| Crystal | Case | Functional | Remark | Quadrupole coupling C_Q of ¹⁷O [MHz] | Field-gradient asymmetry η |
|---|---|---|---|---|---|
| amorphous InGaZnO4 of low density (5.53 g/cm³) | O atom (bonded to 2 Ga and 1 Zn; 3.17 Å from the defect) at an O vacancy (charge +2; the missing O was bonded to 1 In, 1 Ga and 2 Zn; nearest metals Ga at 2.4 Å, In at 2.5 Å, Zn at 2.5 Å, Zn at 2.8 Å and Ga at 3.2 Å) | DFT-r2SCAN | such values missed their lab check; a learned potential made the glass | 5.18 | 0.36 |